Calculations on the reaction Hf(NMe2)4 → C8H23HfN4* + H* (by C-H scission; Hf(NMe2)4 = tetrakis(dimethylamido)hafnium) at a full inhibitor layer of acetylacetone (enol) (bound by Hacac → C5H7O2* + ½ H2; 2.5 per nm²) on clean Ru(0001) surface (1.57 nm² slab cell, gas phase at 10 Pa) with transition-state theory on r²SCAN+rVV10 (remark: not checked against measurements; assumes that the H is carried off; the inhibitors move aside, over an unknown barrier; with estimated vibrations) yield a log10 of the net rate per site in s⁻¹, ignoring competing reactions (150 °C) of -6.0, a log10 of the net rate per site in s⁻¹, ignoring competing reactions (250 °C) of -6.1 and a log10 of the net rate per site in s⁻¹, ignoring competing reactions (350 °C) of -6.2.
Calculations on the reaction O-[C2H6ClSi]* + Hf(NMe2)4 → O-Hf(NMe2)3* + [C2H6ClSi]NMe2 (Hf(NMe2)4 = tetrakis(dimethylamido)hafnium) at a full inhibitor layer of dichlorodimethylsilane (bound by SiMe2Cl2 + H* → SiC2H6Cl* + HCl; 2.8 per nm²) on amorphous SiO2 with 4.1 OH/nm² (1.45 nm² slab cell, gas phase at 10 Pa) with transition-state theory on ωB97M-V//r²SCAN+rVV10 (remark: not checked against measurements; an unconfirmed saddle; one patch of a glass that a learned potential made; the slab has a lower form; with estimated vibrations) yield a log10 of the net rate per site in s⁻¹, ignoring competing reactions (150 °C) of -27.5, a log10 of the net rate per site in s⁻¹, ignoring competing reactions (250 °C) of -23.3 and a log10 of the net rate per site in s⁻¹, ignoring competing reactions (350 °C) of -20.4.
With transition-state theory on optB88-vdW//r²SCAN+rVV10, we obtain for the reaction Mo(PhEt)2 → C16H19Mo* + H* (by C-H scission; Mo(PhEt)2 = bis(ethylbenzene)molybdenum) at a full inhibitor layer of 3-hexyne (bound by hexyne → C6H9* + ½ H2; 3.4 per nm²) on clean W(110) surface (1.48 nm² slab cell, gas phase at 10 Pa) (remark: not checked against measurements; a structure isn't fully relaxed; assumes that the H is carried off; with estimated vibrations) a log10 of the net rate per site in s⁻¹, ignoring competing reactions (150 °C) of -12.5, a log10 of the net rate per site in s⁻¹, ignoring competing reactions (250 °C) of -10.7 and a log10 of the net rate per site in s⁻¹, ignoring competing reactions (350 °C) of -9.4.
With transition-state theory on r²SCAN+rVV10, we obtain for the reaction Si-H* + Si2Cl6 → Si-Cl* + SiH(SiCl3)Cl2 on Si(100)-(2×1):H with one H per dimer atom (1.18 nm² slab cell, gas phase at 10 Pa) (remark: this method missed its lab check on sticking probabilities) a log10 of the net rate per site in s⁻¹, ignoring competing reactions (150 °C) of -13.9, a log10 of the net rate per site in s⁻¹, ignoring competing reactions (250 °C) of -11.4, a log10 of the net rate per site in s⁻¹, ignoring competing reactions (350 °C) of -9.6 and a log10 of the net rate per site in s⁻¹, ignoring competing reactions (450 °C) of -8.4.